At the DFT (LDA) level, Cu2Ir2Pt in C2/m, #12 shows a lowest optical phonon frequency at Γ (imaginary shown as negative) of 47.15 cm⁻¹.
At the PBEsol+U level, IrLu2MgO6 in R-3, #148 (in the MgLu2CoO6 lattice) shows a mean density of states in a window of roughly ±0.2 eV centred on EF of 0.517 states/eV per atom, a spin polarization ratio near the Fermi energy of -32.01 % and a highest spin moment of any atom of 0.368 Bohr magnetons.
According to r²SCAN+D4, Ca2ZnCdSi2 in C2/m has a mean density of states in a window of roughly ±0.4 eV centred on EF of 0.202 states/eV per atom.
According to DFT-HSE06, Na2MgZrSe4 in P2/m (+1% biaxial strain in the (010) plane) has a theoretical lowest direct band-gap energy E_dir of 1.456 eV.